According to PBEsol, La₄AsN₃ (space group Pm3̄m, No. 221) (remark: doubtful: the cell and its end members may not have kept one structure) has a ΔH_mix relative to LaN (Fm3̄m) and LaAs (Fm3̄m) of 333.8 meV/atom.